HISS predicts that a B substitutional on C next to a H interstitial in 4H-silicon carbide (on the quasi-cubic site of C, net spin 1 μB at charge -1 and 0 μB at charge -2) (remark: one charge is never the lowest (negative U); the pair isn't bound at some charges; one vibration describes it poorly; such barriers missed their lab check, and real ones can be far lower) has a classical electron-capture energy barrier from the crossing of the configuration-coordinate curves, initial charge -1 of 0.12 eV.
PBEsol on r²SCAN+rVV10 geometries gives perovskite CaTiO3 with 2 Nd for Ca and 1 Ca vacancy in 8 formula units (lowest arrangement found, stress-free, space group Pmm2, pseudocubic axes a ≤ b ≤ c) (remark: this method missed its lab check) a clamped-ion permittivity ε$_∞$,a of 5.98, an ε$_∞$ (E ∥ b) of 6.22 and an ε^∞_cc of 5.81.
TASK on r²SCAN geometries gives the 4H polytype of SiC (P6₃mc) in which vanadium occupies 1.56% of the silicon sites (7.6×10²⁰ dopants per cm³) (periodic array of neutral dopants, site beside 4 C (quasi-cubic), at the undoped r2SCAN lattice, site symmetry m, no spin-orbit coupling) (remark: not checked against measurements; another form is close in energy, and other methods may prefer it) a computed mean energy of the lowest majority-spin impurity band in the gap above the valence band edge of 1.24 eV, a computed low-energy edge of the first majority-channel impurity band in the forbidden gap, referenced to the valence band edge of 1.21 eV, a computed E$_{IB}$,top − E$_{VBM}$ for the lowest majority-spin in-gap impurity band of 1.29 eV, a filling of the lowest majority-spin dopant-induced band inside the gap of 100 %, a V character of the lowest majority spin in-gap impurity band of 82 % and a percentage of the lowest majority-spin in-gap impurity band on the neighbors of V of 5 %.
r²SCAN+rVV10 predicts that polar orthorhombic (Pca21) ZrO2 with uncompensated vacancies on 3.12% of the O sites (clamped to the polar phase's (001) plane at 0% biaxial strain, in its own lowest orientation, Zr32O62 cell) has an effective CN of Zr of 6.5, an average length of bonds to Zr of 2.144 Å, an effective CN of O of 3.4 and an average length of bonds to O of 2.143 Å.